At the GAM level, rhombohedral BiCsSTe [R3m, #160] shows a min. optical phonon freq. at Γ (imag. as negative) of 17.12 cm⁻¹, an ε$_∞$ (isotropic average) of 9.010 and a polarization-averaged long-wavelength refractive index of 3.002.

According to DFT-PBEsol, orthorhombic SnTa$_5$ [Cmmm, #65] has a min. optical phonon freq. at Γ (imag. as negative) of 65.26 cm⁻¹.

According to DFT-HSE06, tetragonal CuBa$_2$O$_2$F$_2$ [I4/mmm, #139] has a min. optical phonon freq. at Γ (imag. as negative) of 81.60 cm⁻¹.

At the DFT-r2SCAN level, rhombohedral GaCdAsSe [R3m, #160] shows a min. optical phonon freq. at Γ (imag. as negative) of 45.58 cm⁻¹.

At the PET-OMat-S (machine-learned potential) level, trigonal RuNbHfN$_3$ [P312, #149] shows a min. optical phonon freq. at Γ (imag. as negative) of -38.07 cm⁻¹.

At the DFT (LDA) level, orthorhombic InB$_3$P$_2$As$_2$ [Amm2, #38] shows a min. optical phonon freq. at Γ (imag. as negative) of 47.89 cm⁻¹.

According to DFT-r2SCAN, cubic CoRh$_3$ [Pm$\bar{3}$m, #221] has a min. optical phonon freq. at Γ (imag. as negative) of 154.6 cm⁻¹.

At the DFT-PBEsol level, rhombohedral SrKP [R$\bar{3}$m, #166] shows a min. optical phonon freq. at Γ (imag. as negative) of 79.19 cm⁻¹, an average lattice thermal conductivity at room temperature of 1.948 W/m-K, a κ$_L$ (⊥ c, 300 K) of 1.751 W/m-K, a c-axis component of the lattice thermal conductivity tensor at room temperature of 2.342 W/m-K and an average lattice thermal conductivity of the isotopically pure crystal at room temperature of 1.952 W/m-K.

According to Stillinger-Weber (force field), rhombohedral cadmium sulfide [R3m, #160] ((0001) biaxial strain, ε = +2.25%) has a min. optical phonon freq. at Γ (imag. as negative) of 53.51 cm⁻¹.

According to PET-MAD-S 1.6 (machine-learned potential), rhombohedral SnPbY$_2$O$_6$ [R$\bar{3}$, #148] has a min. optical phonon freq. at Γ (imag. as negative) of 71.27 cm⁻¹, an average lattice thermal conductivity at room temperature of 3.050 W/m-K, a κ$_L$ (⊥ c, 300 K) of 3.027 W/m-K, a c-axis component of the lattice thermal conductivity tensor at room temperature of 3.096 W/m-K and an average lattice thermal conductivity of the isotopically pure crystal at room temperature of 3.054 W/m-K.

According to PET-OMat-S (machine-learned potential), tetragonal Al$_3$Mo$_4$Ti [I4/mmm, #139] has a min. optical phonon freq. at Γ (imag. as negative) of 93.14 cm⁻¹.

According to PET-OMat-S (machine-learned potential), tetragonal NbZrP [I4/mmm, #139] has a min. optical phonon freq. at Γ (imag. as negative) of 127.4 cm⁻¹.

At the DFT-r2SCAN level, tetragonal cadmium diarsenide [I4$_1$22, #98] ((110) biaxial strain, ε = -3%) shows a min. optical phonon freq. at Γ (imag. as negative) of 48.33 cm⁻¹.

At the SevenNet-l3i5 (machine-learned potential) level, trigonal Au$_2$Ca$_2$PSb [P3m1, #156] (pressure: 2 GPa) shows a min. optical phonon freq. at Γ (imag. as negative) of 52.46 cm⁻¹.

At the DFT-PBEsol level, layered antiperovskite Li$_7$O$_2$Br$_3$ [I4/mmm, #139] shows a min. optical phonon freq. at Γ (imag. as negative) of 76.46 cm⁻¹, an average lattice thermal conductivity at room temperature of 2.394 W/m-K, a κ$_L$ (⊥ c, 300 K) of 2.843 W/m-K, a c-axis component of the lattice thermal conductivity tensor at room temperature of 1.495 W/m-K and an average lattice thermal conductivity of the isotopically pure crystal at room temperature of 2.421 W/m-K.

According to r²SCAN+D3(BJ), monoclinic NiPtSe$_4$ [C2/m, #12] (with the lattice vectors of PtNiS$_4$) has a min. optical phonon freq. at Γ (imag. as negative) of 93.58 cm⁻¹.

At the DFT-PBEsol level, V4C3 [C2/m] shows a min. optical phonon freq. at Γ (imag. as negative) of 231.1 cm⁻¹, an e-ph coupling constant of 0.339 and an electronic mean free path ℓ at room temperature of 5.581 nm.

According to DFT-r2SCAN, tetragonal AlGa$_2$YN$_4$ [I$\bar{4}$, #82] (with the lattice vectors of ScGa$_2$AlN$_4$) has a min. optical phonon freq. at Γ (imag. as negative) of 187.4 cm⁻¹, an ε$_∞$ (isotropic average) of 5.573, a polarization-averaged long-wavelength refractive index of 2.361 and a n$_e$ − n$_o$ of 0.030.

According to DFT-r2SCAN, Mg2ZnSSe2 [P3m1] has a min. optical phonon freq. at Γ (imag. as negative) of 32.44 cm⁻¹.

According to r²SCAN+D3(BJ), α-selenium dioxide ([110]–[001] shear strain: +0.75%) has a min. optical phonon freq. at Γ (imag. as negative) of 47.72 cm⁻¹.

According to SevenNet-0 (machine-learned potential), Cu2AgAu [P2/m] (on the lattice of Pd2AgAu) has a min. optical phonon freq. at Γ (imag. as negative) of 43.22 cm⁻¹.

According to DFT-PBEsol, monoclinic ZrHfSr$_2$O$_6$ [Pm, #6] has a min. optical phonon freq. at Γ (imag. as negative) of 50.34 cm⁻¹.

At the DFT-r2SCAN level, tetragonal ZrScGe$_2$As$_2$ [P4mm, #99] shows a min. optical phonon freq. at Γ (imag. as negative) of 70.27 cm⁻¹.

At the DFT-r2SCAN level, GaAl3AsP3 [P3m1] shows a min. optical phonon freq. at Γ (imag. as negative) of 66.41 cm⁻¹.

At the DFT-PBEsol level, monoclinic aluminum sulfide [C2/m, #12] shows a min. optical phonon freq. at Γ (imag. as negative) of 107.4 cm⁻¹.

At the DFT-r2SCAN level, trigonal Al$_2$BAs$_3$ [P3m1, #156] (pressure: 4.5 GPa) shows a min. optical phonon freq. at Γ (imag. as negative) of 65.47 cm⁻¹, an average lattice thermal conductivity at room temperature of 43.84 W/m-K, a κ$_L$ (⊥ c, 300 K) of 46.61 W/m-K and an average lattice thermal conductivity of the isotopically pure crystal at room temperature of 44.12 W/m-K.

At the DFT-PBEsol level, cotunnite hafnium oxide (-1% [010] uniaxial strain) shows a min. optical phonon freq. at Γ (imag. as negative) of 85.93 cm⁻¹, an ε$_∞$ (isotropic average) of 5.785 and a polarization-averaged long-wavelength refractive index of 2.405. Measurements on unstrained HfO2 (phase not stated) find an electronic permittivity of 4 (from refractive index squared) and a refractive index of 1.95 (infrared).

According to DFT-PBEsol, rhombohedral PbAg$_2$SrCl$_6$ [R$\bar{3}$, #148] (-1.5% [1$\bar{1}$00] uniaxial strain) has a min. optical phonon freq. at Γ (imag. as negative) of 35.37 cm⁻¹.

According to DFT-r2SCAN, ScBi2SbS6 [P1] (-2.4% uniaxial strain along [001]) has a min. optical phonon freq. at Γ (imag. as negative) of 36.07 cm⁻¹, an ε$_∞$ (isotropic average) of 9.144 and a polarization-averaged long-wavelength refractive index of 3.024.

According to DFT-PBEsol, orthorhombic Pd$_5$NiGeSi$_2$ [Amm2, #38] has a min. optical phonon freq. at Γ (imag. as negative) of 58.19 cm⁻¹, an e-ph coupling constant of 0.282 and an electronic mean free path ℓ at room temperature of 10.27 nm.

At the DFT-PBEsol level, CdV2Te4 [C2/m] shows a min. optical phonon freq. at Γ (imag. as negative) of 51.08 cm⁻¹.

According to DFT-PBEsol, monoclinic ThAg$_2$K$_2$S$_4$ [C2/m, #12] (-1.6% [100] uniaxial strain) has a min. optical phonon freq. at Γ (imag. as negative) of 62.27 cm⁻¹.